First-principles data

formula, space group, case, functional, remark, surface formation energy [J/m²]
IrCoGeSi(1 0 0) slab, "P21, #4", 9.3 Å film, DFT (LDA), doubtful: it includes the strain energy of another functional's geometry, 2.18
TiCoSi, Pnma, "(010) surface, 3.7 Å film", DFT (LDA), doubtful: it includes the strain energy of another functional's geometry, 2.85
scheelite-type barium tungstate(0 0 1) slab, -, 6.5 Å film, DFT-PBE, -, 0.32
PbCdSSe(11-20) slab, "R3m, #160", 6.3 Å film, DFT-PBEsol, -, 0.33
NbBSi2(11-20) slab, "R3m, #160", 7.8 Å film, DFT-PBEsol, -, 1.78
hafnium silicate(1 1 0) slab, "F-43m, #216", 8.7 Å film, DFT-PBE, doubtful: it includes the strain energy of another functional's geometry, 1.57
Re2AlB2 (rhenium aluminum boride), "Cmmm, #65", "(1 1 0) slab, 8.8 Å film", DFT (LDA), -, 3.21
CdZn4Se5 (cadmium zinc selenide), "R3m, #160", "(11-20) slab, 6.1 Å film", DFT-PBEsol, -, 0.40